Simulation summary

Calculations on MgO4Ru (P2_1/c, No. 14) with r²SCAN yield a calculated density of 4.90 g/cc, a signed distance to the hull of all other phases (positive above) of 67 meV per atom, a cohesion energy of 4.81 eV per atom and a DOS(EF) of 0.12 per eV per atom.